Simulation summary

[r²SCAN+rVV10] bare Ru(0001) slab, reaction HfI4 → HfI3* + I* at a full inhibitor layer of butanal (bound by butanal → C4H7O* + ½ H2; 3.8 per nm²), less one molecule per cell,, simulation cell cross-section 1.57 nm² (remark: not checked against measurements; the inhibitors move aside, over an unknown barrier): reaction energy to the adsorbed products, relative to the separated reactants = -4.39 eV
[ωB97M-V//ωB97X-D3(BJ)] gaseous MoCpI(CO)2: E(triplet) − E(singlet) = 4.1 kJ/mol